* MeCHO adsorbed on bare Cu(111), coverage 1.14 per nm², intact: r2SCAN+rVV10 shortest O(adsorbate)-Cu(surface) bond length 2.13 Å, maximum adsorption-induced C–O bond length change 0.016 Å, largest change in C–C bond distance upon adsorption -0.014 Å, maximum adsorption-induced C–H bond length change -0.005 Å